First-principles data

* rock-salt TiN (Fm3̄m), Ga_Ti, substituted fraction x = 1/16: PET-OMAD-S (machine-learned potential) substitution energy 4.18 eV
* Tl₂ReCl₆ (Fm3̄m), Zn_Tl, substituted fraction x = 1/8: HSE06 (remark: not the ground state; doubtful: it includes the strain energy of another functional's geometry) substitution energy 2.50 eV
* MoPt2-type WPt₂, Si_W, substituted fraction x = 1/9: r²SCAN substitution energy 0.58 eV
* BaIrGe (P4/nmm), Si substituting for Ge, 1 in 16: HSE06 substitution energy -0.50 eV